Simulation summary

[TASK on r2SCAN geometries] Mg-doped BP (F-43m, 3.12% of B sites substituted, 1.3×10²¹ cm⁻³), periodically doped with neutral impurities, r2SCAN cell parameters from before doping, excluding SOC (remark: not checked against measurements; one dopant per cell can't show mixed charge states): number of free holes per dopant = 1
[HSE06 on r2SCAN geometries] Ge (Fd-3m) with Mg on 3.12% of the Ge sites (1.4×10²¹ cm⁻³), periodic array of neutral dopants, at the undoped r2SCAN lattice, no spin-orbit coupling, conduction band edge taken at L (remark: not checked against measurements): number of free holes per dopant = 2